Y₁₀Sb₃Se₇ (space group C2/m, No. 12); r2SCAN+rVV10; enthalpy of formation: -1.85 eV per atom
HfNbAl₆ (space group P4/mmm, No. 123); r²SCAN; enthalpy of formation: -0.45 eV per atom
Pd₄Pt₅Ga₄ (space group I4/m, No. 87); r²SCAN; enthalpy of formation: -0.56 eV per atom
CaVF₅ (space group P2₁/c, No. 14); r2SCAN+U; enthalpy of formation: -3.65 eV per atom
MoMnAs₂ (space group Pmn2₁, No. 31); r²SCAN; enthalpy of formation: -0.34 eV per atom
Sr₂RhPtZn₆ (space group Fm3̄m, No. 225); r²SCAN; enthalpy of formation: -0.40 eV per atom
Ca3YZr2As6 (space group C2/m); r²SCAN; enthalpy of formation: -1.43 eV per atom
Pd₈SnSb₂ (space group Cm, No. 8); r²SCAN; enthalpy of formation: -0.44 eV per atom
MgWRh₂ (space group P4/mmm, No. 123); r²SCAN; enthalpy of formation: -0.33 eV per atom
Sr₄S₃ (space group R3̄m, No. 166); r2SCAN+rVV10; enthalpy of formation: -2.09 eV per atom
Ra2ZrSnO6 (space group Fm-3m); r²SCAN; enthalpy of formation: -2.97 eV per atom
Y₂IrZn (space group P2₁/m, No. 11); r²SCAN; enthalpy of formation: -0.69 eV per atom
Mn5(HPO4)2(PO4)2·4H2O (space group C2/c); r2SCAN+U; enthalpy of formation: -1.94 eV per atom
Pb₂Cu(AsO₄)₂ (space group C2/m, No. 12); r²SCAN; enthalpy of formation: -1.32 eV per atom
Pa(BH₄)₃ (space group Fm3̄c, No. 226); r²SCAN; enthalpy of formation: -0.20 eV per atom
TmYH₂Br₄ (space group P6̄m2, No. 187); r2SCAN+rVV10; enthalpy of formation: -1.75 eV per atom